Calculated properties

compound & symmetry & theory & result \\
\hline
tetragonal Ta$_4$SiP & No. 124 & DFT (r2SCAN) & density of states at the Fermi energy 0.59 per eV per atom \\
AuS & C2/m & r²SCAN+SOC & spin-orbit-induced spin splitting in the valence band 0.00 meV; k-linear spin-splitting coefficient of the valence band 0.00 eV Å; spin splitting of the conduction band 0.00 meV; conduction-band spin-splitting constant α 0.00 eV Å \\